First-principles data

In3Mg2Ca3(010) (space group Immm) (4.9 Å thick layer) was studied in HSE12s (remark: doubtful), where its density of states within about 0.2 eV of the Fermi level equals 0.344 states/eV per atom.

A (11-20)-cut slab of NiPtO2 (roughly 7 angstroms thick, using the ordered phase's crystallographic axes, outermost nickel atoms replaced by mercury) was studied in r²SCAN, where its density of states within about 0.2 eV of the Fermi level equals 0.340 states/eV per atom.

In2PdIrMg4(11-20) (space group P-6m2) (11.5 Å thick layer) was studied in r²SCAN, where its density of states within about 0.2 eV of the Fermi level equals 0.549 states/eV per atom.

Within PBEsol, Ni5Pt4(100) (space group I4/mmm) (15.6 Å thick layer) is found to have a density of states within about 0.2 eV of the Fermi level of 1.681 states/eV per atom, a spin polarisation near the Fermi level of -53.20 % and a largest spin moment on one atom of 0.845 μB.

Within r²SCAN, In2Pt3Sb(010) (space group Cmcm) (3.5 Å thick layer) is found to have a density of states within about 0.2 eV of the Fermi level of 0.338 states/eV per atom.

Within PBEsol, the (101) surface of BaSc2As2 (space group I4/mmm) (12.5 Å film) is found to have a density of states within about 0.2 eV of the Fermi level of 1.139 states/eV per atom.

CoIr2(100) (space group C2/m) (18.6 Å thick layer) was studied in BLYP, where its density of states within about 0.2 eV of the Fermi level equals 1.303 states/eV per atom, its spin polarisation near the Fermi level equals -6.52 % and its largest spin moment on one atom equals 1.546 μB.

Pb3Yb(111) (space group Pm-3m) (5.6 Å thick layer) was studied in r²SCAN (remark: doubtful), where its density of states within about 0.2 eV of the Fermi level equals 0.848 states/eV per atom.

The (010) surface of orthorhombic Cu2GeSe3 (space group Imm2) (17.5 Å film) was studied in r²SCAN, where its density of states within about 0.2 eV of the Fermi level equals 0.111 states/eV per atom.

Within vdW-DF-C09, Al3Ga2(10-11) (space group R-3m) (7.5 Å thick layer) (remark: doubtful) is found to have a density of states within about 0.2 eV of the Fermi level of 0.336 states/eV per atom.

Within PBEsol, Ni2Pd4Ge2Si(010) (space group Amm2) (5.4 Å thick layer) is found to have a density of states within about 0.2 eV of the Fermi level of 0.469 states/eV per atom.

AlCo2Mo (space group P4/mmm) was studied in rev-vdW-DF2, where its density of states within about 0.2 eV of the Fermi level equals 0.515 states/eV per atom and its mean Fermi velocity equals 3.675 10⁵ m/s.

Ga4RhSc5(110) (space group P4/mmm) (9.3 Å thick layer) was studied in LDA, where its density of states within about 0.2 eV of the Fermi level equals 0.770 states/eV per atom.

Pd3MgP(010) (space group P2_1/m) (3.9 Å thick layer) was studied in vdW-DF-C09, where its density of states within about 0.2 eV of the Fermi level equals 0.432 states/eV per atom.

Ir5Fe(010) (space group Cm) (5.4 Å thick layer) was studied in PBEsol, where its density of states within about 0.2 eV of the Fermi level equals 1.442 states/eV per atom, its spin polarisation near the Fermi level equals 2.85 % and its largest spin moment on one atom equals 2.848 μB.

LaBa4O5(100) (space group I4) (4.3 Å thick layer) was studied in HSEsol, where its density of states within about 0.2 eV of the Fermi level equals 0.242 states/eV per atom.

Cu4Ag5(010) (space group Fmmm) (4.0 Å thick layer) was studied in optPBE-vdW, where its density of states within about 0.2 eV of the Fermi level equals 0.345 states/eV per atom.

ZrNiAl-type RuScSi(10-10) (17.8 Å thick layer) was studied in r²SCAN, where its density of states within about 0.2 eV of the Fermi level equals 0.367 states/eV per atom.

Within HSE06, YMg5(10-10) (space group R32) (4.8 Å thick layer) is found to have a density of states within about 0.2 eV of the Fermi level of 0.669 states/eV per atom.

Within HSE06, Al3Cu2CoZrHf2(010) (space group Amm2) (16.7 Å thick layer) is found to have a density of states within about 0.2 eV of the Fermi level of 0.469 states/eV per atom.

Within r²SCAN, AlIrTh (space group P-62m) is found to have a density of states within about 0.2 eV of the Fermi level of 0.534 states/eV per atom.

Within LDA, a (010)-cut slab of AlIn2NiIr2Ti3 (roughly 13 angstroms thick, using the ordered phase's crystallographic axes, outermost indium atoms replaced by gallium) is found to have a density of states within about 0.2 eV of the Fermi level of 0.721 states/eV per atom.

Ti3Sc(001) (space group Pmmn) (20.9 Å thick layer) was studied in HISS, where its density of states within about 0.2 eV of the Fermi level equals 0.670 states/eV per atom.

Within r²SCAN, V(001) (space group Pm-3n) (6.5 Å thick layer) is found to have a density of states within about 0.2 eV of the Fermi level of 1.470 states/eV per atom.